Task: estimate the r2SCAN result for rhombohedral La4Ag2ZnAl [R-3m, #166].
Answer: R(450 nm) 55 %, R(550 nm) 55 %, R(633 nm) 55 % and R(650 nm) 55 %

Q: What does r2SCAN give for orthorhombic Ni4GaP [Pmc21, #26]?
A: The R(450 nm) is 53 %, the R(550 nm) is 53 %, the R(633 nm) is 54 % and the R(650 nm) is 54 %.

Task: estimate the r2SCAN result for orthorhombic VCr2Ir5 [Immm, #71].
Answer: R(450 nm) 66 %, R(550 nm) 65 %, R(633 nm) 64 % and R(650 nm) 64 %

Task: estimate the r2SCAN result for Ta5NbW4 [P4/mmm].
Answer: R(450 nm) 48 %, R(550 nm) 48 %, R(633 nm) 54 % and R(650 nm) 56 %